First-principles data

Formula & Case & Functional & Remark & Result \\
\hline
GaN(0001), with OH on three in four of the top Ga atoms and H2O on the rest & reaction O-H* + TiCl4 → O-TiCl3* + HCl (first ligand exchange), 1.05 nm² cell & rev-vdW-DF2//r2SCAN+rVV10 & not checked against measurements; the polar slab has an unscreened field & E(separated products, best site found) − E(separated reactants) -0.94 eV \\
the reaction Si3H8* → SiH3SiH2SiH2* + H* on Si-terminated NiSi2(111) precovered with 15.6 Ni per nm² & 1.15 nm² cell & optB88-vdW//rev-vdW-DF2 & not checked against measurements; an adsorbate has partly split; it may split as it lands; an adsorbed state may be short-lived & ΔEr (each adsorbed species calculated separately) -0.44 eV \\
AlH3F(ads) → AlH3(ads) + F(ads) on RuAl(110) with mixed Al/Ru termination & - & r2SCAN+rVV10//rev-vdW-DF2 & this method puts whole depositions too far uphill; the slab's lower magnetic state isn't used & ΔEr (each adsorbed species calculated separately) 0.55 eV \\
reaction of adsorbed MoO2Br2 with adsorbed SiI3 to adsorbed MoO2Br and adsorbed SiBrI3 on Mo/Si-terminated tetragonal MoSi2(110) & - & RPBE//rev-vdW-DF2 & this method puts whole depositions too far uphill & ΔEr (each adsorbed species calculated separately) 0.64 eV \\
reaction CpZrCl3* + AlCl2* → CpZrCl2* + AlCl3* on the Al-terminated ZrAl3(110) surface (D0_23 structure) & - & rev-vdW-DF2 & this method puts whole depositions too far uphill & ΔEr (each adsorbed species calculated separately) -0.49 eV \\
silanol-terminated SiO2(101) in the α-cristobalite structure, αOH = 4.9 OH/nm² (single silanols only) & reaction O-Zr(NEtMe)3* + OH → O-Zr(NEtMe)2(OH)* + NEtMe (ligand's substitution by a radical; following O-H* + Zr(NEtMe)4 → O-Zr(NEtMe)3* + HNEtMe; the grafted Zr is bonded to one O and one OH of the surface), 1.63 nm² cell & RPBE//r2SCAN+rVV10 & not checked against measurements & energy change on going from the separated reactants to the separated products -2.37 eV \\
AlCl3I* → AlCl2I* + Cl* step on the (001) face of Al/Cu-terminated η2-CuAl, indexed with b < c < a & - & RPBE//rev-vdW-DF2 & this method puts whole depositions too far uphill & ΔEr (each adsorbed species calculated separately) -0.45 eV \\
MgCl2 surface with (10-14) orientation & ligand transfer Cl* + Hdmae → dmae* + HCl (dmae = 2-dimethylaminoethoxide), which hands dmae to a top Mg atom (originally bonded to 5 Cl), 1.56 nm² cell & RPBE//r2SCAN+rVV10 & not checked against measurements; the product has a lower form & energy change of reaction, separated reactants to products after desorption 0.20 eV; E_des of the gaseous product -0.03 eV \\
breakdown of Mo(C6H6)2 already adsorbed on molybdenum (321) into Mo(C6H6)* and C6H6* & - & rev-vdW-DF2 & this method puts whole depositions too far uphill; an adsorbate's ring lies on the surface, and has nearly left its metal & ΔEr (each adsorbed species calculated separately) -0.72 eV \\
CCCH2CH2C(O)O(a) → CCCH2CH2CO(a) + O(a) on the Ir(100) facet & - & RPBE//rev-vdW-DF2 & not checked against measurements & ΔEr (each adsorbed species calculated separately) 0.02 eV \\
HfHCl2(ads) → HfHCl(ads) + Cl(ads) on HfN(100) with mixed Hf/N termination & - & r2SCAN+rVV10//rev-vdW-DF2 & this method puts whole depositions too far uphill & ΔEr (each adsorbed species calculated separately) 0.24 eV \\
dissociation of adsorbed Ru(chd)(CO)3 into adsorbed Ru(CO)3 and adsorbed chd on Ru(10-15) & chd: 1,3-cyclohexadiene & RPBE//rev-vdW-DF2 & this method puts whole depositions too far uphill & ΔEr (each adsorbed species calculated separately) -1.35 eV \\